Simulation summary

crystal & symmetry & case & theory & remark & result \\
\hline
InGaZnO4 & P2/m & vacancy of In next to interstitial H, Ga and Zn ordered in rows, charge -2, Cs symmetry & r²SCAN & - & hydrogen–oxygen bond distance in the defect center 0.976 Å; net μ$_{spin}$ 0 μB \\
TiN(001)/P4mm-BaTiO$_{3}$(001)/TiN(001) capacitor under short-circuit boundary conditions & - & 16 cation planes thick, ending in TiO2 below and BaO above, rock-salt TiN strained to fit the film, abrupt single-domain model, at the top electrode & spin-polarized r²SCAN+rVV10 on geometries relaxed without spin & the same calculation in r2SCAN+rVV10 missed its lab check; the electrode is strained by up to 6.1%; carriers spilled into the film in r2SCAN+rVV10, so barriers and fields reflect a pinned band edge, not the interface; rough, as the potential in the film isn't linear; includes any change in the interface's bonding & n-type SBH difference between polarization states (away from minus toward the electrode) -0.28 eV \\
gaseous Te(OMe) & - & name: methoxotellurium & binary-encounter-Bethe (BEB) theory on Hartree-Fock orbitals with an ωB97M-V threshold & not checked against measurements & total electron-impact ionization cross section Q$_{ion}$(10 eV) 0.444 Å²; total electron-impact ionization cross section Q$_{ion}$(12 eV) 1.19 Å²; total electron-impact ionization cross section Q$_{ion}$(15 eV) 2.37 Å²; total electron-impact ionization cross section Q$_{ion}$(20 eV) 4.27 Å²; total electron-impact ionization cross section Q$_{ion}$(30 eV) 6.94 Å²; total electron-impact ionization cross section Q$_{ion}$(50 eV) 8.88 Å² \\
pristine NiAl (110) facet & - & surface Al atom (bonded to 6 Ni and Al, and to 2 F of the adsorbate; 0.3 Å above the adsorbate-free surface's top heavy atom) beside reacted SF4 (split into S (on Al and Ni), 2 × F (on Al and Ni) and 2 × F (on Al)), adsorbed at an areal density of 1.08/nm² & PBEsol ΔSCF on r²SCAN+rVV10 geometries & its lab check passed, but had no case like this; its calibration, in a metal, may not carry over; other products may be lower & aluminum 2p3/2 electron binding energy below the Fermi level after calibration against a single experimental peak 73.35 eV \\
CHC* → CH* + C* on O-precovered Ru(0001) (3.9 O/nm²) & - & lateral cell area: 1.02 nm² & rev-vdW-DF2 & this method missed its lab check on clean surfaces' barriers & transition-state energy relative to the adsorbed reactant 1.23 eV; reverse reaction barrier with respect to separately adsorbed products 0.96 eV; ΔE$_{a}$,app (covered − clean), with gas-phase reference states 0.83 eV \\
amorphous In-Ga-Zn oxide (In:Ga:Zn = 1:3:2) & - & Ga atom (bonded to 4 O; 3.96 Å from the defect) at an O vacancy holding one H (charge -1; as H on metal; the missing O was bonded to 1 In, 1 Ga and 1 Zn; nearest metals Zn at 1.8 Å, In at 2.3 Å, Ga at 2.8 Å, Zn at 3.2 Å and Ga at 3.5 Å) & r²SCAN & such values missed their lab check; a learned potential made the glass; metals trap two of the electrons, and in HSE06 such forms are almost never as stable as charge +1; includes a lasting rearrangement of the glass & C_Q(⁷¹Ga) -28.2 MHz; quadrupole asymmetry parameter η 0.12 \\
pair of neutral Fe and Co atoms in vacuum & - & lab energies for Co on stationary Fe, classical scattering off the repulsive wall of the lowest electronic state found & scalar-relativistic r²SCAN & not checked against measurements & nuclear stopping power per unit atomic number density at 206 eV 304 eV Å²; nuclear stopping power per unit atomic number density at 617 eV 578 eV Å²; nuclear stopping power per unit atomic number density at 2055 eV 1060 eV Å²; nuclear stopping power per unit atomic number density at 6166 eV 1690 eV Å² \\
splitting of chemisorbed CH$_{3}$C(CH$_{2}$)C(CH$_{2}$)CH$_{2}$ into adsorbed CH$_{3}$C(CH)C(CH$_{2}$)CH$_{2}$ and a hydrogen adatom on Al-terminated RuAl(100) & - & - & RPBE//rev-vdW-DF2 & not checked against measurements & surface reaction energy ΔE, each adsorbate in its own cell 0.38 eV \\
single Y atom on freestanding 1T-SnS$_{2}$ monolayer with two S vacancies at nearest sites on opposite faces & - & - & RPBE on r²SCAN+rVV10 geometries & not checked against measurements; a trap on the path costs more to leave & penetration barrier through the sheet from the landing site 0.73 eV \\
substitutional Mn on the Zr site in freestanding 1T-ZrSe$_{2}$ monolayer & - & - & HSE06 & such sites, shapes and spins missed their lab check & net magnetic moment from spin at q = 0 3 μB; d$_{NN}$(Mn–Se), q = 0 2.56 Å; Bader charge of Mn for the defect in charge state 0 1.19 e; net magnetic moment from spin at q = -1 4 μB; d$_{NN}$(Mn–Se), q = -1 2.56 Å; Bader charge of Mn for the defect in charge state -1 1.21 e \\
unsupported 4-cation-layer ZrO$_{2}$ (110) slab cleaved from the tetragonal P42/nmc phase & - & bare slab constrained to its own symmetry, lateral cell dimensions optimized, areas based on the original cut, indices in the 3.6 × 3.6 × 5.2 Å basis & r²SCAN+rVV10 & not checked against measurements; keeps its phase only while its symmetry is held & mean nearest-neighbor cation–anion distance in cation layer 1 from the surface (two-face average) 2.079 Å; mean nearest-neighbor cation–anion distance in cation layer 2 from the surface (two-face average) 2.151 Å \\
clean GaAs(110) surface after uptake of 4.4 Cl atoms/nm² & - & reaction HCl(g) → Cl(surface) + 1/2 H2(g), A = 1.35 nm² per surface cell & HSE06//r²SCAN+rVV10 & r2SCAN+rVV10 missed its lab check on metals; a rebuilt layer, which a real surface needn't reach & mean energy change of the reaction on going from zero to this coverage -0.72 eV \\
bare Mo(110) & - & reaction [C5H14NSi]* + Mo(MeCp)(CO)2(NO) → MeCp* + [C5H14NSi]Mo(CO)2(NO)* (Mo(MeCp)(CO)2(NO) = dicarbonyl(methylcyclopentadienyl)(nitrosyl)molybdenum) at a full inhibitor layer of (dimethylamino)trimethylsilane (bound by SiMe3(NMe2) → SiC5H14N* + ½ H2; 2.0 per nm²), 1.54 nm² cell & rev-vdW-DF2//r²SCAN+rVV10 & not checked against measurements & adsorbed-product state energy with respect to the isolated reactants 1.13 eV \\
TiN(100) (clean surface) & - & reaction Mo(NMe2)4 → C8H23MoN4* + H* (by C-H scission, on the surface's metal atoms; Mo(NMe2)4 = tetrakis(dimethylamido)molybdenum) at a full inhibitor layer of bis(dimethylamino)dimethylsilane (bound by SiMe2(NMe2)2 → SiC4H12N* + C2H6N*; 1.1 per nm²), surface cell area 1.78 nm², p = 10 Pa & transition-state theory on rev-vdW-DF2//r²SCAN+rVV10 & not checked against measurements; assumes that the H is carried off; its electronic state is in doubt; other bonds change too; with estimated vibrations & log10 of the net rate per site in s⁻¹ at 150 °C, for this reaction in the absence of competing ones -20.6; log10 of the net rate per site in s⁻¹ at 250 °C, for this reaction in the absence of competing ones -18.0; log10 of the net rate per site in s⁻¹ at 350 °C, for this reaction in the absence of competing ones -16.1 \\
hydroxylated α-Al$_{2}$O$_{3}$(0001) surface with 15.3 bridging OH groups per nm² & - & ordered monolayer of the aminosilane C14H16F17NSi (O-H* + R-SiMe2(NMe2) → O-SiMe2R* + HNMe2, R = 1H,1H,2H,2H-perfluorodecyl), grafting density 2.56 molecules/nm², 2 per simulation cell & optB88-vdW on rev-vdW-DF2 geometries & this kind of calculation missed its lab check; such changes were mostly too negative & work function change upon coating (vacuum level shift, no band bending) 1.19 eV \\
aqueous-phase Si–N bond breaking by H$_{3}$PO$_{4}$ in silicon nitride modeled by the Si(NH$_{2}$)F$_{2}$-NH$_{2}$ cluster & - & explicit solvation by 3 further H2O, 1 mol dm⁻³ etchant, by an associative mechanism & ωB97M-V/SMD//B3LYP-D4 & this method missed its lab check & electronic energy of the sixth transition state relative to the separated reactants (Si-N breaks) -113.7 kJ/mol; E$_{el}$(product complex) − E$_{el}$(separated reactants) -185.0 kJ/mol \\
rutile TiO2 with 2 In for Ti and 2 interstitial H in 8 formula units & - & lowest arrangement found, stress-free, space group Ima2, the ideal rutile cell's axes a ≤ b, single domain at 0 K and fixed strain & r²SCAN+rVV10 with PBEsol's Born charges and ε∞ & this method missed its lab check; undoped rutile TiO2 comes out much too soft & large-signal permittivity along c over ±1 MV/cm 41.9; ΔP$_{c}$ at 1 MV/cm 3.62 μC cm⁻²; energy-storage density W at E = 1 MV/cm (E ∥ c) 1.80 J/cm³ \\
the gas-phase reaction Mn(MeCp)(CO)3 + H2O → Mn(OH)(CO)3 + MeCpH & - & - & CCSD(T)//PBE0-D3(BJ) & not checked against measurements; the saddle lies below the separated products; the barrier from the reactants' complex may be much higher & single-step enthalpy barrier at 298 K from separated reactants 216.9 kJ/mol \\
amorphous Si3N4 with 4.3 NH2 and 4.3 NH per nm² & - & reaction [C2H3O2]* + Ru(C6H6)(chd) → [C2H3O2]Ru(C6H6)* + chd (Ru(C6H6)(chd) = (benzene)(1,3-cyclohexadiene)ruthenium) at a full inhibitor layer of acetic acid (bound by AcOH + NH2* → C2H3O2* + NH3; 4.3 per nm²), 1.16 nm² cell & rev-vdW-DF2//r²SCAN+rVV10 & not checked against measurements; its edge-sharing tetrahedra may be unusually reactive; one patch of a glass that a learned potential made; the slab has a lower form & reaction energy from the separated reactants to the separated products 1.51 eV \\
a 5-atom Ti cluster on α-cristobalite SiO2(101) with 4.9 single silanols per nm² & - & lowest heaped or upright form & r²SCAN+rVV10 & may include a change of the surface itself & shortest Ti-Ti distance in the cluster 2.43 Å; shortest bond length to surface O 2.03 Å; net Bader charge of the cluster 2.47 e; net spin magnetisation of the cluster by Hirshfeld partitioning 2.0 μB; cluster–support adhesion energy, E$_{adh}$ (gas-phase cluster fixed in the adsorbed geometry as reference, positive for binding) 4.13 eV \\
solid C2H8OSi (SMILES COC[SiH3]) & - & molecular crystal, space group Pna21, 8 formula units per primitive cell & r²SCAN+rVV10//rev-vdW-DF2 & the same calculation in rev-vdW-DF2 missed its lab check on differences between like compounds & sublimation energy at 0 K without ZPE 49.8 kJ/mol; enthalpy of sublimation at 298 K, estimated as the static sublimation energy minus 2RT 44.9 kJ/mol \\
gas-phase dissociative ionization e⁻ + Mo(OMe) → Mo⁺ + OCH3 + 2 e⁻ & - & - & B2GP-PLYP-D3(BJ)//ωB97X-D3(BJ) & not checked against measurements & minimum energy thermochemically required for the reaction at 0 K 10.11 eV \\
dissociative (e,2e) reaction of gas-phase SiI leading to I⁺ and atomic Si & - & - & ωB97M-V//ωB97X-D3(BJ) & not checked against measurements & minimum energy thermochemically required for the reaction at 0 K 13.31 eV \\
IrCl(CO) on the (111) surface of iridium & - & - & rev-vdW-DF2 & - & shortest Ir(adsorbate)–Ir(surface) bond length 2.50 Å; closest C(ads)–Ir(surf) contact 2.02 Å; closest Cl(ads)–Ir(surf) contact 2.59 Å; Ir–C bond distance in the adsorbate 2.00 Å; C–O bond distance in the adsorbate 1.18 Å; Ir–Cl bond distance in the adsorbate 2.30 Å \\